Task: estimate the HSE06 result for Fe1 H6 Na1 Sr1 (F-43m).
Answer: maximum absolute local magnetic moment on Fe (atomic-sphere integration) 0.86 Bohr magnetons

Task: estimate the HSE06 result for MnHCl4 (C2/c).
Answer: maximum absolute local magnetic moment on Mn (atomic-sphere integration) 3.71 Bohr magnetons

Task: estimate the HSE06 result for As2 Mg1 Mn1 O7 (P21/c).
Answer: maximum absolute local magnetic moment on Mn (atomic-sphere integration) 4.22 Bohr magnetons

Task: estimate the HSE06 result for Ca1 I6 Mn1 Rb2 (R-3).
Answer: maximum absolute local magnetic moment on Mn (atomic-sphere integration) 4.63 Bohr magnetons

Task: estimate the HSE06 result for RbNa2CeF6 (R3).
Answer: maximum absolute local magnetic moment on Ce (atomic-sphere integration) 0.94 Bohr magnetons

Q: What does HSE06 give for caesium copper trichloride (CsCuCl3) (P6122)?
A: The maximum absolute local magnetic moment on Cu (atomic-sphere integration) is 0.66 Bohr magnetons and the maximum absolute local magnetic moment on Cl (atomic-sphere integration) is 0.12 Bohr magnetons.
Measurements on it find an ordered moment of 0.58 μB (hexagonal, for Cu, 4.2 K).

Q: What does HSE06 give for F4 In1 Mn1 (P-1)?
A: The maximum absolute local magnetic moment on Mn (atomic-sphere integration) is 4.26 Bohr magnetons.

Task: estimate the HSE06 result for Ca2 Cu1 F6 (P42/mnm).
Answer: maximum absolute local magnetic moment on Cu (atomic-sphere integration) 0.85 Bohr magnetons

Q: What does HSE06 give for Sr2CaBi2Cu2O8 (I4/mmm)?
A: The maximum absolute local magnetic moment on Cu (atomic-sphere integration) is 0.58 Bohr magnetons.

Q: What does HSE06 give for KCeVCl6 (P-31c)?
A: The maximum absolute local magnetic moment on V (atomic-sphere integration) is 2.50 Bohr magnetons and the maximum absolute local magnetic moment on Ce (atomic-sphere integration) is 0.99 Bohr magnetons.

Q: What does HSE06 give for C4 Mn3 O12 Sr1 (R32)?
A: The maximum absolute local magnetic moment on Mn (atomic-sphere integration) is 4.26 Bohr magnetons.

Task: estimate the HSE06 result for F6 K2 Mo1 (P-3m1).
Answer: maximum absolute local magnetic moment on Mo (atomic-sphere integration) 1.11 Bohr magnetons

Task: estimate the HSE06 result for B3 F12 Fe1 (P63/m).
Answer: maximum absolute local magnetic moment on Fe (atomic-sphere integration) 4.21 Bohr magnetons

Q: What does HSE06 give for vanadium fluorophosphate (V(PO4)F) (P-1)?
A: The maximum absolute local magnetic moment on V (atomic-sphere integration) is 0.81 Bohr magnetons.

Task: estimate the HSE06 result for Ag1 Ir1 O6 Pb2 (R3).
Answer: maximum absolute local magnetic moment on Ir (atomic-sphere integration) 0.83 Bohr magnetons and maximum absolute local magnetic moment on O (atomic-sphere integration) 0.14 Bohr magnetons

Q: What does HSE06 give for Cl8 Ga2 Mn3 (C2/m)?
A: The maximum absolute local magnetic moment on Mn (atomic-sphere integration) is 4.49 Bohr magnetons.

Q: What does HSE06 give for Li1 Mo1 O4 Ti1 (Cmcm)?
A: The maximum absolute local magnetic moment on Mo (atomic-sphere integration) is 1.66 Bohr magnetons.

Q: What does HSE06 give for Mn1 Na1 O4 Rb2 (P21/m)?
A: The maximum absolute local magnetic moment on Mn (atomic-sphere integration) is 1.56 Bohr magnetons.

Task: estimate the HSE06 result for Ac2 Fe1 Ir1 O8 (P-1).
Answer: maximum absolute local magnetic moment on Fe (atomic-sphere integration) 3.15 Bohr magnetons, maximum absolute local magnetic moment on Ir (atomic-sphere integration) 1.05 Bohr magnetons and maximum absolute local magnetic moment on O (atomic-sphere integration) 0.35 Bohr magnetons

Q: What does HSE06 give for sodium ferrate(VI) (Na2FeO4) (Cmcm)?
A: The maximum absolute local magnetic moment on Fe (atomic-sphere integration) is 1.44 Bohr magnetons.

Q: What does HSE06 give for Na2TlCrCl8 (P2/m)?
A: The maximum absolute local magnetic moment on Cr (atomic-sphere integration) is 2.74 Bohr magnetons.

Q: What does HSE06 give for Ca1 Fe2 O14 P4 (P-1)?
A: The maximum absolute local magnetic moment on Fe (atomic-sphere integration) is 4.08 Bohr magnetons.

Task: estimate the HSE06 result for C8H4CuN2O4 (Pnma).
Answer: maximum absolute local magnetic moment on Cu (atomic-sphere integration) 0.72 Bohr magnetons

Q: What does HSE06 give for Br6 Li1 V2 (P-31m)?
A: The maximum absolute local magnetic moment on V (atomic-sphere integration) is 2.52 Bohr magnetons.

Q: What does HSE06 give for Co1 Fe3 O16 P4 (Pm)?
A: The maximum absolute local magnetic moment on Fe (atomic-sphere integration) is 4.02 Bohr magnetons, the maximum absolute local magnetic moment on Co (atomic-sphere integration) is 3.06 Bohr magnetons and the maximum absolute local magnetic moment on O (atomic-sphere integration) is 0.15 Bohr magnetons.

Q: What does HSE06 give for Ag2 F6 Rh1 (P21/c)?
A: The maximum absolute local magnetic moment on Rh (atomic-sphere integration) is 0.57 Bohr magnetons.

Q: What does HSE06 give for K3NaTc2O8 (C2/m)?
A: The maximum absolute local magnetic moment on Tc (atomic-sphere integration) is 0.42 Bohr magnetons.

Q: What does HSE06 give for C10H22Cl2CuN2O8S2 (P-1)?
A: The maximum absolute local magnetic moment on Cu (atomic-sphere integration) is 0.58 Bohr magnetons.

Task: estimate the HSE06 result for Rb2Cu3CrF12 (C2/m).
Answer: maximum absolute local magnetic moment on Cr (atomic-sphere integration) 2.38 Bohr magnetons, maximum absolute local magnetic moment on Cu (atomic-sphere integration) 1.08 Bohr magnetons and maximum absolute local magnetic moment on F (atomic-sphere integration) 0.14 Bohr magnetons

Q: What does HSE06 give for Ag1 Cu1 O4 Sb1 (Imma)?
A: The maximum absolute local magnetic moment on Cu (atomic-sphere integration) is 0.73 Bohr magnetons and the maximum absolute local magnetic moment on O (atomic-sphere integration) is 0.13 Bohr magnetons.

Task: estimate the HSE06 result for Ti4BCl6 (P-421m).
Answer: maximum absolute local magnetic moment on Ti (atomic-sphere integration) 0.97 Bohr magnetons

Task: estimate the HSE06 result for Rb3Ag2F9 (P-3m1).
Answer: maximum absolute local magnetic moment on Ag (atomic-sphere integration) 0.89 Bohr magnetons and maximum absolute local magnetic moment on F (atomic-sphere integration) 0.25 Bohr magnetons